Simulation summary

At the DFT (r2SCAN) level, the 12 O atoms (those within 4 Å of the defect) at an O vacancy (charge 0; the missing O was bonded to 2 Ga and 1 Zn; nearest metals Ga at 1.6 Å, Ga at 1.8 Å, Zn at 2.5 Å, Zn at 3.0 Å and Zn at 3.4 Å) in amorphous GaZnO_x (Ga/Zn = 1/5) (remark: not checked against measurements; a learned potential made the glass) shows a mean initial-state O 1s binding-energy shift (relative to the same atoms without the defect) of 0.03 eV. According to DFT (r2SCAN), the 12 O atoms (those within 4 Å of the defect) at interstitial H (charge -1; as H on metal; nearest metals In at 1.7 Å, Ga at 1.8 Å, Ga at 2.5 Å, Zn at 3.1 Å and Ga at 3.4 Å) in amorphous 1:2:1 indium-gallium-zinc oxide (remark: not checked against measurements; a learned potential made the glass; usually not the lowest form at this charge; includes a lasting rearrangement of the glass; without the cell's charged background, about 0.2 eV higher per unit of positive charge) has a mean initial-state O 1s binding-energy shift (relative to the same atoms without the defect) of -0.05 eV. According to DFT (r2SCAN), the 14 O atoms (those within 4 Å of the defect) at interstitial H (charge -1; as H on metal; nearest metals In at 1.8 Å, In at 2.2 Å, In at 2.5 Å, Ga at 3.0 Å and Ga at 3.2 Å) in amorphous InGaO_x (In/Ga = 1/1) (remark: not checked against measurements; a learned potential made the glass; usually not the lowest form at this charge; without the cell's charged background, about 0.2 eV higher per unit of positive charge) has a mean initial-state O 1s binding-energy shift (relative to the same atoms without the defect) of -0.15 eV. At the DFT (r2SCAN) level, the 11 non-hydroxyl O atoms (those within 4 Å of the defect) at interstitial H (charge -1; as a hydroxyl; nearest metals Zn at 2.4 Å, Zn at 2.4 Å, Zn at 2.4 Å, Zn at 2.4 Å and In at 2.5 Å) in amorphous InZnO_x (In/Zn = 1/2) (remark: not checked against measurements; a learned potential made the glass; it may ionize in a larger cell; metals trap two of the electrons, and in HSE06 such forms are almost never as stable as charge +1; without the cell's charged background, about 0.2 eV higher per unit of positive charge) shows a mean initial-state O 1s binding-energy shift (relative to the same atoms without the defect) of -0.07 eV. According to DFT (r2SCAN), the 12 O atoms (those within 4 Å of the defect) at interstitial H (charge -1; as H on metal; nearest metals Ga at 1.6 Å, Zn at 1.9 Å, Ga at 3.0 Å, Ga at 3.2 Å and Ga at 3.2 Å) in amorphous GaZnO_x (Ga/Zn = 5/1) (remark: not checked against measurements; a learned potential made the glass; usually not the lowest form at this charge; without the cell's charged background, about 0.2 eV higher per unit of positive charge) has a mean initial-state O 1s binding-energy shift (relative to the same atoms without the defect) of -0.06 eV. According to DFT (r2SCAN), the 11 non-hydroxyl O atoms (those within 4 Å of the defect) at interstitial H (charge -1; as a hydroxyl; nearest metals Ga at 2.4 Å, Zn at 2.4 Å, Ga at 2.5 Å, Ga at 2.5 Å and In at 2.8 Å) in amorphous 1:4:1 indium-gallium-zinc oxide (remark: not checked against measurements; a learned potential made the glass; metals trap two of the electrons, and in HSE06 such forms are almost never as stable as charge +1; without the cell's charged background, about 0.2 eV higher per unit of positive charge) has a mean initial-state O 1s binding-energy shift (relative to the same atoms without the defect) of -0.14 eV. According to DFT (r2SCAN), the 12 O atoms (those within 4 Å of the defect) at an O vacancy (charge +2; the missing O was bonded to 1 Ga and 3 Zn; nearest metals Ga at 2.0 Å, Zn at 2.1 Å, Zn at 2.7 Å, Zn at 2.8 Å and Ga at 3.4 Å) in amorphous In-Ga-Zn oxide (In:Ga:Zn = 1:3:6) (remark: not checked against measurements; a learned potential made the glass; without the cell's charged background, about 0.2 eV higher per unit of positive charge) has a mean initial-state O 1s binding-energy shift (relative to the same atoms without the defect) of 0.17 eV. According to DFT (r2SCAN), the 12 non-hydroxyl O atoms (those within 4 Å of the defect) at interstitial H (charge +1; as a hydroxyl; nearest metals Ga at 2.4 Å, Ga at 2.5 Å, Ga at 2.9 Å, Ga at 2.9 Å and In at 3.4 Å) in amorphous 2:3:1 indium-gallium-zinc oxide (remark: not checked against measurements; a learned potential made the glass; without the cell's charged background, about 0.2 eV higher per unit of positive charge) has a mean initial-state O 1s binding-energy shift (relative to the same atoms without the defect) of 0.11 eV. At the DFT (r2SCAN) level, the 10 O atoms (those within 4 Å of the defect) at an O vacancy (charge +2; the missing O was bonded to 2 Ga and 1 Zn; nearest metals Ga at 2.7 Å, Ga at 3.2 Å, Ga at 3.3 Å, Zn at 3.4 Å and Ga at 3.5 Å) in amorphous Ga-Zn oxide (Ga:Zn = 1:1) (remark: not checked against measurements; a learned potential made the glass; includes a lasting rearrangement of the glass; without the cell's charged background, about 0.2 eV higher per unit of positive charge) shows a mean initial-state O 1s binding-energy shift (relative to the same atoms without the defect) of -0.02 eV. According to DFT (r2SCAN), the 12 O atoms (those within 4 Å of the defect) at an O vacancy (charge +2; the missing O was bonded to 2 In, 1 Ga and 1 Zn; nearest metals Zn at 2.2 Å, In at 2.3 Å, In at 2.3 Å, Ga at 2.9 Å and Ga at 3.2 Å) in amorphous 1:3:2 indium-gallium-zinc oxide (remark: not checked against measurements; a learned potential made the glass; without the cell's charged background, about 0.2 eV higher per unit of positive charge) has a mean initial-state O 1s binding-energy shift (relative to the same atoms without the defect) of 0.36 eV. According to DFT (r2SCAN), the 15 O atoms (those within 4 Å of the defect) at an O vacancy with one H 2.5 Å away (charge -1; as H on metal; the missing O was bonded to 4 In; the metals nearest to the vacant site are In at 1.9 Å, In at 2.0 Å, In at 2.0 Å, In at 2.4 Å and In at 3.7 Å) in amorphous 4:1:1 indium-gallium-zinc oxide (remark: not checked against measurements; a learned potential made the glass; the structure isn't a minimum in HSE06; it may ionize in a larger cell; metals trap two of the electrons, and in HSE06 such forms are almost never as stable as charge +1; includes a lasting rearrangement of the glass; without the cell's charged background, about 0.2 eV higher per unit of positive charge) has a mean initial-state O 1s binding-energy shift (relative to the same atoms without the defect) of -0.02 eV. According to DFT (r2SCAN), the 15 O atoms (those within 4 Å of the defect) at an O vacancy with one H 2.1 Å away (charge -1; as H on metal; the missing O was bonded to 1 In and 3 Zn; the metals nearest to the vacant site are Zn at 1.6 Å, Zn at 1.9 Å, In at 2.0 Å, Zn at 2.7 Å and Zn at 3.3 Å) in amorphous 3:1:1 indium-gallium-zinc oxide (remark: not checked against measurements; a learned potential made the glass; it may ionize in a larger cell; metals trap two of the electrons, and in HSE06 such forms are almost never as stable as charge +1; without the cell's charged background, about 0.2 eV higher per unit of positive charge) has a mean initial-state O 1s binding-energy shift (relative to the same atoms without the defect) of -0.07 eV.